Simulation summary

Crystal; Symmetry; Theory; Result; observed
monoclinic Ba2 Co1 O6 Sb1; #15; PBE+U; crystal density 6.65 g/cm³; -
tetragonal MnCl₂ (manganese(II) chloride); #122; r2SCAN+U+rVV10; "crystal density 2.66 g/cm³; energy relative to competing phases 100 meV/atom"; MnCl2 (scacchite, R-3m): density = 2.98 g/cm³ (specific gravity)
trigonal Al2 Ge2 Y1; #164; r²SCAN; "crystal density 4.63 g/cm³; energy of cohesion 4.30 eV atom⁻¹; Fermi-level density of states 0.291 per eV per atom"; -
Ni3V3S8; Cm; r²SCAN; "crystal density 4.42 g/cm³; energy relative to competing phases 31 meV/atom; energy of cohesion 4.55 eV atom⁻¹; Fermi-level density of states 0.23 per eV per atom"; -
orthorhombic Lu2 O1 Se2; #62; r2SCAN+rVV10; "crystal density 8.52 g/cm³; energy relative to competing phases 25 meV/atom; energy of cohesion 6.21 eV atom⁻¹"; -
monoclinic Cr2 Cs1 F6; #5; r²SCAN; "crystal density 3.57 g/cm³; energy relative to competing phases 74 meV/atom; energy of cohesion 4.40 eV atom⁻¹"; -
orthorhombic FeB₂ (iron diboride); #62; r²SCAN; "crystal density 6.06 g/cm³; energy relative to competing phases 40 meV/atom; energy of cohesion 5.82 eV atom⁻¹"; -
triclinic Sb1 Se2 Tl1; #2; r2SCAN+rVV10; "crystal density 6.99 g/cm³; energy relative to competing phases 7 meV/atom; energy of cohesion 3.02 eV atom⁻¹"; -
NaBaTiNbO6; F-43m; r²SCAN; "crystal density 5.27 g/cm³; energy relative to competing phases 25 meV/atom; energy of cohesion 6.18 eV atom⁻¹"; -
beta-boron oxide; -; PBE; "crystal density 3.02 g/cm³; energy relative to competing phases 44 meV/atom; energy of cohesion 6.71 eV atom⁻¹"; "density = 3.11 g/cm³ (B2O3-II); B2O3 (phase not stated): cohesive energy = 748.81 kcal/mol (single crystal, 0 K)"
orthorhombic Mn₃O₄ (manganese(II,III) oxide); #55; r²SCAN; "crystal density 5.41 g/cm³; energy relative to competing phases 80 meV/atom; energy of cohesion 5.01 eV atom⁻¹"; "Mn3O4 (I41/amd): cohesive energy = 3226.6 kJ/mol (298.15 K, atomisation enthalpy at 298 K); Mn3O4 (tetragonal, I41/amd): density = 4.84 g/cm³ (298 K)"
tetragonal F6 Hf1 Mg1; #84; r²SCAN; "crystal density 6.02 g/cm³; energy relative to competing phases 43 meV/atom; energy of cohesion 5.63 eV atom⁻¹"; -